Al$_2$AsSb [P$\bar{4}$m2, tetragonal] by DFT-PBEsol → lattice constant a 4.188 Å, lattice constant c 5.931 Å, density 4.000 g/cm³, mean distance to the nearest neighbour 2.535 Å